DFT results

DFT-LDA run on BaCu2O2 [I4_1/amd], Hf dopant on a Cu site, 1 in 12 (remark: doubtful) finished: total spin magnetic moment of the cell = 0.412 μ_B, largest atomic spin magnetic moment = 0.167 μ_B
AM05 run on NbSiSb(100) [P4/nmm], 5.4 Å film (remark: doubtful: it includes the strain energy of another functional's geometry) finished: surface formation energy = 1.92 J m-2
PET-MAD-S 1.6 (machine-learned potential) run on Ba4Sr4Si3Ge [P-43m] finished: polycrystalline transverse sound velocity = 1.978 km s⁻¹, θD^el = 192.4 K
PET-OMat-S (machine-learned potential) run on Co3Ni8 [C2/m] finished: lowest zone-center optical phonon frequency (negative if imaginary) = 113.0 1/cm
GW (G0W0@r²SCAN) run on LiHAlPO5 [P-1] finished: computed largest energy gap near the Fermi level = 9.035 eV, computed HOMO-LUMO gap = 9.035 eV
hybrid DFT (HSE06) run on A15 Mo3Ge, Pt dopant on a Mo site, 1 in 24 finished: D(E) averaged from about 0.4 eV below to about 0.4 eV above EF = 0.434 states/eV per atom
AM05 run on Nb4Cu3 [Cmmm] finished: D(E) averaged from about 0.4 eV below to about 0.4 eV above EF = 0.905 states/eV per atom
DFT (r2SCAN) run on CrPt2Pd [P4/mmm], Mn substituting for Cr, 1 in 8 finished: energy of substitution = -0.73 eV